First-principles data

When α-strontium metasilicate (#15) (+2.4% biaxial strain in the (001) plane) is calculated with r2SCAN meta-GGA (remark: without LO-TO splitting), the top optical phonon is 1139 cm-1.
We ran GGA-PBEsol on TaAu3SSe3 (#160) (remark: without LO-TO splitting) and found that its top optical phonon is 362 cm-1.